| crystal | system | theory | remark | result |
|---|---|---|---|---|
| Mg_2/SiO₂(101) (α-cristobalite, 2.4 OSiMe3 nm⁻², 2.4 OH nm⁻²) | putative global minimum, unreacted with the surface | r²SCAN+rVV10 | this method missed its lab check; an atom lies within the surface; includes the cost of raising sunken adatoms to the surface | energy gain per atom on clustering of isolated adatoms (positive if clustering is favourable) 0.06 eV; energy cost of splitting off one atom as an isolated adatom 0.12 eV |
| gaseous Sn(tBu)(NMe2)3 | name: (tert-butyl)tris(dimethylamido)tin | binary-encounter-Bethe (BEB) theory on G0W0 levels//ωB97X-D3(BJ) | not checked against measurements | total electron impact ionisation cross-section at 8 eV 0.0962 Å²; total electron impact ionisation cross-section at 10 eV 1.20 Å²; total electron impact ionisation cross-section at 12 eV 2.75 Å²; total electron impact ionisation cross-section at 15 eV 6.80 Å²; total electron impact ionisation cross-section at 20 eV 16.4 Å²; total electron impact ionisation cross-section at 30 eV 30.1 Å² |